When one adsorbed Cu atom at an A-type step (square microfacet) of Cu(111) with an alternating Cu–Ge step edge is calculated with transition-state theory on PBEsol with r2SCAN+rVV10's prefactor (remark: the same calculation in r2SCAN+rVV10 missed its lab check on barriers; the added element's arrangement is assumed; the prefactor is assumed, and may be tenfold off), the step-edge exchange rate per path for adatom descent at 25 °C is 8.8e+09 s⁻¹, the step-edge exchange rate per path for adatom descent at 100 °C is 2.6e+10 s⁻¹ and the step-edge exchange rate per path for adatom descent at 250 °C is 9.1e+10 s⁻¹.
We ran transition-state theory on PBEsol on a single Ir adatom at a close-packed step of Rh(100) (remark: the same calculation in r2SCAN+rVV10 missed its lab check on barriers; the prefactor is assumed, and may be tenfold off) and found that its step-edge exchange rate per path for adatom descent at 25 °C is 0.00012 s⁻¹, its step-edge exchange rate per path for adatom descent at 100 °C is 0.22 s⁻¹, its step-edge exchange rate per path for adatom descent at 250 °C is 1200 s⁻¹ and its step-edge exchange rate per path for adatom descent at 400 °C is 130000 s⁻¹.